MnTe$_6$O$_{13}$ (R$\bar{3}$) / r²SCAN+U / Mn 3d electron count per atom (filled states): 5.1 / centroid of the occupied Mn 3d PDOS (E$_{VBM}$ = 0): -1.91 eV / Te 5s electron count per atom (filled states): 1.4 / centroid of the occupied Te 5s PDOS (E$_{VBM}$ = 0): -8.98 eV / Te 5p electron count per atom (filled states): 1.9 / centroid of the occupied Te 5p PDOS (E$_{VBM}$ = 0): -5.12 eV
YBiFe$_2$O$_6$ (R3) / r²SCAN+U / Fe 3d electron count per atom (filled states): 5.7 / centroid of the occupied Fe 3d PDOS (E$_{VBM}$ = 0): -5.70 eV / O 2p electron count per atom (filled states): 5.1 / centroid of the occupied O 2p PDOS (E$_{VBM}$ = 0): -2.82 eV
VMo$_2$Ge (P4$_2$/mmc) / r2SCAN meta-GGA / Ge 4p electron count per atom (filled states): 3.0 / band center ε_4p − E$_F$ of occupied Ge states: -4.21 eV
Y$_3$IrIn$_5$ (P$\bar{6}$2m) / r2SCAN meta-GGA / Y 4d electron count per atom (filled states): 2.0 / band center ε_4d − E$_F$ of occupied Y states: -1.94 eV / Ir 5d electron count per atom (filled states): 8.1 / band center ε_5d − E$_F$ of occupied Ir states: -2.28 eV / In 5s electron count per atom (filled states): 1.0 / band center ε_5s − E$_F$ of occupied In states: -6.04 eV
Cs$_5$CuP$_2$ (P6$_3$/mmc) / r²SCAN+rVV10 / Cs 5p electron count per atom (filled states): 5.9 / centroid of the occupied Cs 5p PDOS (E$_{VBM}$ = 0): -10.31 eV / Cu 3d electron count per atom (filled states): 9.8 / centroid of the occupied Cu 3d PDOS (E$_{VBM}$ = 0): -2.27 eV / P 3p electron count per atom (filled states): 4.7 / centroid of the occupied P 3p PDOS (E$_{VBM}$ = 0): -1.19 eV
ScHfCo$_2$Al$_4$ (Amm2) / r2SCAN meta-GGA / Al 3p electron count per atom (filled states): 2.4 / band center ε_3p − E$_F$ of occupied Al states: -3.13 eV
Ca2CuZn2As3 (P63/mmc) / r2SCAN meta-GGA / Cu 3d electron count per atom (filled states): 9.8 / centroid of the occupied Cu 3d PDOS (E$_{VBM}$ = 0): -3.41 eV / Zn 3d electron count per atom (filled states): 10 / centroid of the occupied Zn 3d PDOS (E$_{VBM}$ = 0): -8.03 eV / As 4s electron count per atom (filled states): 1.8 / centroid of the occupied As 4s PDOS (E$_{VBM}$ = 0): -11.64 eV
Fe2CoAlC (P4/mmm) / r2SCAN meta-GGA / Fe 3d electron count per atom (filled states): 6.7 / band center ε_3d − E$_F$ of occupied Fe states: -2.68 eV / Co 3d electron count per atom (filled states): 7.7 / band center ε_3d − E$_F$ of occupied Co states: -2.55 eV / Al 3p electron count per atom (filled states): 2.5 / band center ε_3p − E$_F$ of occupied Al states: -3.87 eV
monoclinic Bi2CuSbO6 (P2_1/c) / r2SCAN meta-GGA / Bi 6s electron count per atom (filled states): 1.8 / centroid of the occupied Bi 6s PDOS (E$_{VBM}$ = 0): -9.54 eV / Bi 6p electron count per atom (filled states): 1.3 / centroid of the occupied Bi 6p PDOS (E$_{VBM}$ = 0): -5.06 eV / Cu 3d electron count per atom (filled states): 9.7 / centroid of the occupied Cu 3d PDOS (E$_{VBM}$ = 0): -0.81 eV
BaAu$_2$Te$_2$S$_6$ (P$\bar{1}$) / r²SCAN+rVV10 / Te 5p electron count per atom (filled states): 3.1 / S 3p electron count per atom (filled states): 4.7 / centroid of the occupied S 3p PDOS (E$_{VBM}$ = 0): -2.34 eV
Hf6Ni16Ge7 (Fm-3m) / r2SCAN meta-GGA / Hf 5d electron count per atom (filled states): 3.1 / band center ε_5d − E$_F$ of occupied Hf states: -2.71 eV / Ni 3d electron count per atom (filled states): 8.9 / band center ε_3d − E$_F$ of occupied Ni states: -2.25 eV / Ge 4s electron count per atom (filled states): 1.3 / band center ε_4s − E$_F$ of occupied Ge states: -10.19 eV
Pd3Pt4In (C2/m) / r2SCAN meta-GGA / Pd 4d electron count per atom (filled states): 9.3 / band center ε_4d − E$_F$ of occupied Pd states: -2.70 eV / Pt 5d electron count per atom (filled states): 9.0 / band center ε_5d − E$_F$ of occupied Pt states: -2.97 eV / In 5s electron count per atom (filled states): 1.1 / band center ε_5s − E$_F$ of occupied In states: -6.92 eV